First-principles data

At the r2SCAN with semicore states level, an In atom (bonded to 5 O at 2.08 to 2.29 Å) in amorphous InGaZnO4 (defect-free, quenched sample 1) (remark: such values missed their lab check, which had only other elements; a learned potential made the glass) shows a nuclear quadrupole interaction constant C_Q(¹¹⁵In) of 287 MHz.
At the HSE06 on r2SCAN geometries level, an In atom (bonded to 5 O; 3.27 Å from the defect) at interstitial H (charge +1; as a hydroxyl; nearest metals Zn at 2.5 Å, In at 2.6 Å, In at 2.7 Å, In at 2.9 Å and In at 3.2 Å) in amorphous indium gallium zinc oxide with an atomic ratio of In:Ga:Zn = 2:1:1 (remark: such values missed their lab check, which had only other elements; a learned potential made the glass; the sign means little, as η is near 1) shows a nuclear quadrupole interaction constant C_Q(¹¹⁵In) of 190 MHz.
At the DFT-r2SCAN level, an In atom (with a share of the trapped electrons; neighbours O at 2.13, 2.23, 2.29, 2.31 and 2.50 Å; nearest metal In at 2.98 Å; 1.99 Å from the defect) at an O vacancy (charge 0; the missing O was bonded to 2 In, 1 Ga and 1 Zn; nearest metals In at 1.6 Å, In at 2.0 Å, Zn at 2.5 Å, Ga at 2.8 Å and Zn at 3.6 Å) in amorphous indium gallium zinc oxide with an atomic ratio of In:Ga:Zn = 5:1:3 (remark: such values missed their lab check, which had only other elements; a learned potential made the glass) shows a nuclear quadrupole interaction constant C_Q(¹¹⁵In) of 158 MHz and a η$_{Q}$ of 0.54.